## β-phase Si₃N₄(101̄0) with 4.5 nm⁻² NH₂ and 4.5 nm⁻² NH, with 3.0 nm⁻² NH₂ exchanged for Br, reaction NH2(surface) + HBr(g) → Br(surface) + NH3(g), 1.32 nm² cell
HSE06//r2SCAN+rVV10 results
remark: not checked against measurements
mean reaction energy (from zero up to this coverage): -0.03 eV
mean reaction energy (from 1.5 per nm² up to this coverage): 0.08 eV

## rearranged form of α-cristobalite SiO2(101) with NH2, after replacing 1.2 NH2 per nm² by F, reaction NH2(surface) + 1/2 F2(g) → F(surface) + 1/2 N2(g) + H2(g), 1.63 nm² cell
rev-vdW-DF2//r2SCAN+rVV10 results
remark: not checked against measurements; the surface is metastable, as it has a lower form
mean reaction energy (from zero up to this coverage): -2.64 eV

## ZrN(100) + 2.4 H/nm² (adsorbed on the bare surface), reaction 1/2 H2(g) → H(surface), 0.84 nm² cell
RPBE//r2SCAN+rVV10 results
remark: not checked against measurements
mean reaction energy (from zero up to this coverage): 0.03 eV
mean reaction energy (from 1.2 per nm² up to this coverage): 0.08 eV

## monolayer H-terminated Ge(111) (one H per top Ge atom) after adsorbing 0.8 HCl molecules per nm², reaction HCl(g) → HCl(surface, split or whole), 1.25 nm² cell
r2SCAN+rVV10 results
remark: this method missed its lab check on metals; a rebuilt layer, which a real surface needn't reach
mean reaction energy (from zero up to this coverage): 0.02 eV

## initially bare Al(100), after adsorbing 9.4 Br per nm², reaction HBr(g) → Br(surface) + 1/2 H2(g), 1.27 nm² cell
RPBE//r2SCAN+rVV10 results
remark: r2SCAN+rVV10 missed its lab check; a rebuilt layer, which a real surface needn't reach
mean reaction energy (from zero up to this coverage): -1.03 eV

## hydroxylated monoclinic ZrO2(001), with 7.5 bridging OH per nm², after replacing 5.6 OH per nm² by Cl, reaction OH(surface) + HCl(g) → Cl(surface) + H2O(g), 1.07 nm² cell
rev-vdW-DF2//r2SCAN+rVV10 results
remark: not checked against measurements
mean reaction energy (from zero up to this coverage): 0.05 eV
mean reaction energy (from 3.7 per nm² up to this coverage): 0.16 eV

## initially bare monoclinic WO3(001), after replacing 1.8 O per nm² by 2 Cl each, reaction O(surface) + Cl2(g) → 2 Cl(surface) + 1/2 O2(g), 1.08 nm² cell
r2SCAN+rVV10 results
remark: not checked against measurements
mean reaction energy (from zero up to this coverage): -0.08 eV

## InP(110) + 12.2 H/nm² (adsorbed on the bare surface), reaction 1/2 H2(g) → H(surface), 1.47 nm² cell
RPBE//r2SCAN+rVV10 results
remark: r2SCAN+rVV10 missed its lab check on metals; a rebuilt layer, which a real surface needn't reach
mean reaction energy (from 10.9 per nm² up to this coverage): 0.39 eV